First-principles data

MnPdNi4 (F-43m), spins parallel by PBEsol -> net moment 0.9 μB per atom
rhombohedral BaF6Os (#166), at 10 GPa by r2SCAN+D3(BJ)-ATM -> net moment 0.2 μB per atom
monoclinic Co3Mo2Ru7 (#6) by r²SCAN -> net moment 0.3 μB per atom
tetragonal chromous oxide (CrO) (#131), -1.6% biaxial strain in the (001) plane by PBEsol -> net moment 0.0 μB per atom